Calculated properties

At the HSE06-D3(BJ)//r2SCAN+rVV10 level, the etch step (*O)3Si(OH) + H2O(g) → (*O)2Si(OH)2 + *OH (H2O breaking the Si-O back bond) on amorphous SiO2 with 1.4 free OH per nm² (at the Si that starts bonded to O at 1.62, O at 1.64, O at 1.64 and O at 1.66 Å, whose 1.66 Å bond breaks, 1.45 nm² cell) (remark: one patch of a glass that a learned potential made; one site of one small amorphous model; other bonds change too; the surface is metastable, as it has a lower form) shows a computed band gap of the thin slab with adsorbed products, including surface states of 6.86 eV. At the HSE06-D3(BJ)//r2SCAN+rVV10 level, the etch step (*N)2(*NH)SiF + HF(g) → (*N)2SiF2···*NH2 (HF adding across the Si-N back bond (to *NH); biaxially strained by -2%) on NH2/NH-terminated β-Si3N4(0001) (6.0 NH2/nm², 6.0 NH/nm²) (1.44 nm² cell) shows a computed thin-slab energy gap before the reaction step, taking surface states into account of 4.23 eV, a HOMO level of the slab before the etch step (E_vac = 0) of -4.98 eV, an E_LUMO − E_vac of the slab before reaction of -0.75 eV, a computed transition-state bandgap of the thin slab with surface states of 4.53 eV and a computed band gap of the thin slab with adsorbed products, including surface states of 4.35 eV.